With r2SCAN+rVV10, we obtain for Ba2CaTe4Y (P2/m) a DOS near E_F (about ±0.4 eV) of 0.311 states/eV per atom.

With HSEsol, we obtain for L12 Pt3Ag (Pm-3m) a DOS near E_F (about ±0.4 eV) of 0.653 states/eV per atom.